Task: estimate the v2-sregTM result for Sb3AsAg4Se8 (R-3m).
Answer: density of states within about 0.4 eV of the Fermi level 0.153 states/eV per atom

Task: estimate the r2SCAN result for a neutral Au-on-Cu antisite in Pd5Au2Cu (Pbam) (32-atom cell).
Answer: mean outward shift of the defect site's first shell of neighbours 0.042 Å and largest shift of a host atom 0.070 Å

Task: estimate the HSE06 result for a neutral Cl vacancy defect (Vac_Cl) in a sheet of AlOCl (24-atom cell) (remark: doubtful).
Answer: ionization potential 6.40 eV

Q: What does EAM (force field) give for Ti5Cu3 (Im-3m)?
A: The volume is 15.6 Å³ per atom.

Task: estimate the PBEsol+DMFT result for Hf substituting for Ti (site 6 of 6) in Ti2CN (P3m1) (1 in 24).
Answer: largest lasting moment of a d shell in the paramagnet 0.133 μB and largest instantaneous moment of a d shell 1.502 μB

Q: What does HSE06+D3(BJ) give for Cl substituting for O (2-fold site) in CaP2O4H4 (C2/c) (1 in 16)?
A: The calculated widest gap near the Fermi level is 2.437 eV, the calculated gap between filled and empty levels is 2.420 eV, the net spin moment of the cell is 1 μB and the largest spin moment on one atom is 0.173 μB.

Task: estimate the PBEsol result for the Cu2ZrTe3(001) surface (C2/m) (7.1 Å film).
Answer: work function 4.16 eV

Task: estimate the mTASK result for a 2D sheet of BiScTe3 (R3m) (1 layer) (remark: doubtful).
Answer: electron affinity 4.36 eV

Task: estimate the LDA result for a (010) slab of Sc3Ta2NbC6 (about 14 Å thick ({11-20} on the underlying hexagonal axes), with Hf for the outermost Sc).
Answer: work function 3.96 eV

Q: What does EV93 give for the La2Rh2Pd(100) surface (P4/mbm) (11.0 Å film)?
A: The calculated band gap is 0.00 eV.

Task: estimate the SG4 result for the CaZrV2O8(100) surface (I-4m2) (3.5 Å film).
Answer: calculated band gap 2.91 eV

Task: estimate the TM result for substitutional vanadium on the Nb site in Nb2In (I4/mmm) (1 in 18).
Answer: density of states within about 0.4 eV of the Fermi level 0.887 states/eV per atom

Q: What does HSE03 give for ScAu3 (Pmmn)?
A: The calculated band gap is 0.00 eV.

Q: What does PBEsol give for substitutional Y on the Au site (Y_Au) in yuanjiangite (AuSn) (1 in 16)?
A: The density of states within about 0.4 eV of the Fermi level is 0.387 states/eV per atom.

Task: estimate the PET-MAD-S 1.6+D3(BJ) (machine-learned potential) result for the (001) surface of Ge (P42/mnm) (10.0 Å film, hydrogen-capped).
Answer: surface energy relative to the bulk and H2 molecules 0.270 J/m²

Task: estimate the r2SCAN result for VNbMo2O10 (P4mm).
Answer: lattice constant a 6.860 Å and lattice constant c 4.063 Å

Task: estimate the r2SCAN result for Au substituting for Pd (next to 2 Ga, 2 In and 7 Pd) in Pd8InGa2 (Immm) (1 in 24).
Answer: substitution energy 0.12 eV

Q: What does r2SCAN give for Pt substituting for Ni in MnPdNiAu (I-4m2) (1 in 8) (remark: doubtful)?
A: The density of states within about 0.4 eV of the Fermi level is 0.647 states/eV per atom, the spin polarisation near the Fermi level is -8.26 %, the net spin moment of the cell is 0.870 μB and the largest spin moment on one atom is 4.193 μB.

Q: What does r2SCAN+SOC give for the Ca3Pd2Au7(100) surface (C2/m) (13.5 Å film)?
A: The work function is 3.86 eV.

Task: estimate the HSE06 result for CaGa2SiN4 (I-42m).
Answer: energy of formation -0.81 eV per atom

Task: estimate the LDA result for a neutral Ag vacancy (site 4 of 4) in Ag7Al (P-1) (24-atom cell).
Answer: density of states within about 0.4 eV of the Fermi level 0.286 states/eV per atom

Q: What does HSE06 give for In5GaAsPSb4 (Cm) (remark: doubtful: it includes the strain energy of another functional's geometry)?
A: The energy of mixing from In5GaAs2Sb4 and In5GaP2Sb4 in the Cm structure is 0.044 meV/atom.

Q: What does HSE06 give for a neutral Au vacancy defect (Vac_Au) (site 3 of 3) in Sr2Au4AgZn3 (P-4m2) (30-atom cell)?
A: The density of states within about 0.4 eV of the Fermi level is 0.344 states/eV per atom.

Task: estimate the PBEsol+DMFT result for Cl substituting for O (next to 1 V) in FeVO4 (Imma) (1 in 16).
Answer: largest lasting moment of a d shell in the paramagnet 4.673 μB and largest instantaneous moment of a d shell 4.708 μB